DFT results

Task: estimate the RPBE ΔSCF on r²SCAN+rVV10 geometries result for a surface Ni atom (bonded to 5 Si, and to Cl of the adsorbate; level with the adsorbate-free surface's top heavy atom) beside reacted MoCl5 (split into Cl4Mo (on Ni and Si) and Cl (on Si)) on clean (010) face of orthorhombic NiSi (Pnma, shortest axis b) (at a coverage of 0.89/nm²) (remark: its lab check passed, but had no case like this; the thin slab distorts; the surface is metastable, as it has a lower form; its calibration, in a metal, may not carry over; other products may be lower).
Answer: core-level Ni 2p3/2 binding energy (from the Fermi level, calibrated to one measured line) 852.51 eV

Task: estimate the DFT-r2SCAN result for an O atom (bonded to 1 In, 1 Ga and 1 Zn at 1.82 to 2.10 Å) in a-InGaZnO (In:Ga:Zn = 2:1:2) (quenched sample no. 1, free of defects) (remark: such values missed their lab check; a learned potential made the glass).
Answer: quadrupole coupling C_Q of ¹⁷O 4.00 MHz and field-gradient asymmetry η 0.63

Q: What does r²SCAN-D4/SMD//B3LYP-D4 give for aqueous Si-O scission with NH2O⁻ as the etching species (Si(OSiH3)2(OH)-OSiH3 cluster for SiO2) (1 M etchant, 3 more waters treated explicitly, associative channel) (remark: this method missed its lab check; B3LYP-D4 and ωB97M-V disagree, so the saddle may be misplaced; a lower path may exist)?
A: The Gibbs energy barrier at 25 °C (largest rise from the reactants or any minimum reached first) is 64.8 kJ/mol and the log10 of the Eyring rate per bond in s⁻¹ (25 °C, 1 mol/L of etchant) is 1.4.

Task: estimate the ωB97M-V//ωB97X-D3(BJ) result for the reaction CH3F⁺(g) → CH3(g) + F⁺(g) (remark: not checked against measurements).
Answer: dissociation energy at 0 K 9.88 eV

Q: What does DFT-r2SCAN give for a free-standing 1.1 nm thick (100) film of CoSi in P213 (20 atomic layers, both faces Co/Si-terminated and cut 1.32 Å above the next Co/Si layer) (remark: this method missed its lab check on elements' work functions; magnetic here, unlike the bulk, perhaps spuriously)?
A: The work function is 4.79 eV.

Task: estimate the DFT (LDA) result for polar orthorhombic (Pca21) ZrO2 with Mg on 3.12% of the cation sites and compensating vacancies on 1.56% of the O sites (Zr31MgO63 SQS (one configuration), (001) film strained biaxially by +2%, collective polarization reversal with role reversal of polar and spacer layers) (remark: the same calculation in r2SCAN+rVV10 missed its lab check; real films switch at far lower fields).
Answer: intrinsic coercive field from the path's steepest slope (forward) 31.9 MV/cm and intrinsic coercive field from the path's steepest slope (backward) 22.2 MV/cm

Q: What does ωB97M-V//ωB97X-D3(BJ) give for the gas-phase dissociative electron attachment e⁻ + La(SiH3)3 → La(SiH3)2⁻ (rearranged) + SiH3 (remark: not checked against measurements)?
A: The thermochemical threshold energy at 0 K is 0.58 eV.

Q: What does r²SCAN+rVV10 give for the reaction OH(surface) + 1/2 Cl2(g) → Cl(surface) + 1/2 O2(g) + 1/2 H2(g) on rearranged configuration of the OH-covered amorphous SiO2 surface after exchange of 1.4 OH groups per nm² for Cl (lateral cell area of 1.45 nm²) (remark: not checked against measurements; one patch of a glass that a learned potential made)?
A: The mean reaction energy (from zero up to this coverage) is 1.72 eV.